LDA run on L12 NbIr3 finished: DOS near E_F (about ±0.2 eV) = 0.390 states/eV per atom, average electron speed at the Fermi level = 6.276 10⁵ m/s
r2SCAN run on YScCuAg in P4mm, on the lattice of YScAuAg finished: DOS near E_F (about ±0.2 eV) = 0.654 states/eV per atom, average electron speed at the Fermi level = 4.498 10⁵ m/s, intraband plasma frequency ω_p (isotropic average) = 4.240 eV, ω_p (basal plane) = 4.571 eV, ω_p ∥ c = 3.486 eV, product of resistivity and electron mean free path, averaged over directions = 13.46 10⁻¹⁶ Ω m²
optB88-vdW run on LaPt5Al2 in I4/mmm, No. 139 finished: DOS near E_F (about ±0.2 eV) = 0.307 states/eV per atom
LDA run on 1T-niobium(IV) selenide, uniaxial [1-100] strain of +1.5%, laterally clamped finished: DOS near E_F (about ±0.2 eV) = 0.545 states/eV per atom, average electron speed at the Fermi level = 5.105 10⁵ m/s, strain energy = 1.944 meV/atom, tension-positive uniaxial stress = 2.191 GPa
r²SCAN+D4 run on Ga4N3As in P3m1, No. 156 finished: DOS near E_F (about ±0.2 eV) = 0.095 states/eV per atom
HSE06 run on CaAuAg in Imm2 finished: DOS near E_F (about ±0.2 eV) = 0.314 states/eV per atom, Voigt–Reuss–Hill shear modulus = 15.54 GPa, Young's modulus (Voigt–Reuss–Hill average) = 42.80 GPa, ν_VRH = 0.377, aggregate compressional wave velocity V_P = 3.096 km s⁻¹, S-wave velocity of the polycrystalline material = 1.376 km s⁻¹
mBEEF run on Lu2SbTe in R3m (remark: doubtful: the cell isn't fully relaxed) finished: DOS near E_F (about ±0.2 eV) = 0.552 states/eV per atom, average electron speed at the Fermi level = 3.872 10⁵ m/s
r2SCAN run on WRuAg2 in Cmcm, No. 63 finished: DOS near E_F (about ±0.2 eV) = 0.534 states/eV per atom
HSE06 run on MgLaNi2Ge2 in P-3m1 finished: DOS near E_F (about ±0.2 eV) = 0.471 states/eV per atom
HSE06 run on CaMnRhP2 in I-4m2, No. 119, uniaxial [100] strain of +1%, laterally clamped finished: DOS near E_F (about ±0.2 eV) = 0.258 states/eV per atom, strain energy = 1.411 meV/atom, tension-positive uniaxial stress = 2.962 GPa
LDA run on PbGe8C in R3m (remark: doubtful) finished: DOS near E_F (about ±0.2 eV) = 0.151 states/eV per atom
r²SCAN+rVV10 run on Sn2GeSi in P3m1, No. 156 finished: DOS near E_F (about ±0.2 eV) = 0.145 states/eV per atom
rev-vdW-DF2 run on Sc2Zr2Cu in I4/mmm, No. 139, lattice fixed to that of Sc2Zr2Ag finished: DOS near E_F (about ±0.2 eV) = 1.387 states/eV per atom
optB86b-vdW run on Ba2LaZrO6 in C2/m finished: DOS near E_F (about ±0.2 eV) = 1.077 states/eV per atom
PBEsol run on Ni3N in P6322 finished: DOS near E_F (about ±0.2 eV) = 0.594 states/eV per atom
AM05 run on Ti2ZnN MAX phase, (0001) plane strained biaxially by +1% finished: DOS near E_F (about ±0.2 eV) = 0.501 states/eV per atom, strain energy = 2.279 meV/atom, direction-averaged in-plane stress σ_ip (positive for tension) = 3.256 GPa